Computed values

We ran DD-PBE0 on HSE06 geometries on a complex of a silicon-on-boron substitution and a nitrogen vacancy in c-boron nitride (charge -1, spin 1/2, about C1 symmetry, nucleus: B with 4 N at 1.54 to 1.57 Å, 2.48 Å from the atom with the most spin) and found that its isotropic ¹¹B hyperfine coupling a is 12.3 MHz, its axial ¹¹B hyperfine coupling b (A∥ = a + 2b) is 1.79 MHz, its quadrupole coupling eQVzz/h of ¹¹B is -0.14 MHz and its net spin on the atom (in its Voronoi cell) is 0.014 electrons.
We ran PBE0-D3(BJ) on r2SCAN+rVV10 geometries on the reaction La-O + HCl → La-Cl + H-O of one molecule with one La-O bond in non-crystalline La2Si2O7 (at one 2.41 Å bond chosen for a low-lying TS, where the attacked La has 7 O neighbors and the leaving O has 1 Si and 2 La, at 97° and 121° to the bond) (remark: a learned potential made the glass; the molecule falls apart with no barrier; the attacked bond doesn't fully break) and found that its calculated gap of the cell at Γ (in the product) is 6.83 eV.
We ran RPBE//rev-vdW-DF2 on the reaction Ru(CH2CHCHCH2)(PhEt)* → Ru(cyclo[C(CH2CH2)CHCHCHCHCH])(CH2CHCHCH2)* + H* on Ru(10-15) precovered with 11.8 H per nm² (1.69 nm² cell, PhEt: ethylbenzene) (remark: it binds differently on the clean surface) and found that its energy of the transition state less that on the clean surface, both relative to the gas is 2.17 eV.
When a Zn atom (bonded to 3 O and 1 H; to 4 O without the defect; 1.89 Å from the defect) at an O vacancy with one H 3.4 Å away (charge -1; as H on metal; the missing O was bonded to 1 Ga and 3 Zn; the metals nearest to the vacant site are Zn at 1.5 Å, Ga at 1.6 Å, Zn at 2.8 Å, Zn at 3.3 Å and Zn at 3.4 Å) in amorphous In-Ga-Zn oxide (In:Ga:Zn = 1:1:2) is calculated with LAK on r2SCAN geometries (remark: such values missed their lab check; a learned potential made the glass; metals trap two of the electrons, and in HSE06 such forms are almost never as stable as charge +1), the quadrupole coupling C_Q of ⁶⁷Zn is 29.6 MHz.